Computed values

compound & symmetry & system & functional & remark & result \\
\hline
InMe3 adsorbed on graphite(0001) & - & non-dissociative adsorption, θ = 0.77 nm⁻² & rev-vdW-DF2//r2SCAN+rVV10 & not checked against measurements & Ead (negative values indicate attraction to the surface) -0.56 eV \\
V2AlC & P63/mmc & N migration by the interstitial mechanism & RPBE on rescaled r2SCAN geometries & not checked against measurements & migration energy for three-dimensional diffusion excluding zero-point energy 3.58 eV; energy barrier to diffusion in 3D with zero-point vibrational energy from r2SCAN 3.57 eV \\
hydroxylated α-Al2O3(0001), with 15.3 bridging OH per nm² & - & band of the antisymmetric Ru-C stretch of C bonded to O and Ru (mixed with the skeletal bend at Ru bonded to six C and O; one mode per cell) at the reacting site after the step Ru(chd)(CO)3 → Ru(chd)(CO)2* + CO (chd = 1,3-cyclohexadiene), 1.4 nm² cell & PBEsol & such values missed their lab check in r2SCAN+rVV10; the product may have lower forms & harmonic vibrational frequency 495 cm^-1 \\
α-cristobalite SiO2(101) with 4.9 NH2 per nm² & - & etch step (*O)2Si(OH)2 + H2O(g) → (*O)Si(OH)3 + *OH (H2O breaking the Si-O back bond; once the site has reacted with 1 H2O), simulation cell of 1.63 nm² & transition-state theory on RPBE//r2SCAN+rVV10 & r2SCAN+rVV10 missed its lab check on barriers; the surface is metastable, as it has a lower form & log10 of the rate of passage through the TS in s⁻¹ per free site from the gas-phase reactant at 1 Torr and 25 °C -21.8; log10 of the rate of passage through the TS in s⁻¹ per free site from the gas-phase reactant at 1 Torr and 250 °C -11.9; log10 of the rate of passage through the TS in s⁻¹ per free site from the gas-phase reactant at 1 Torr and 600 °C -6.5 \\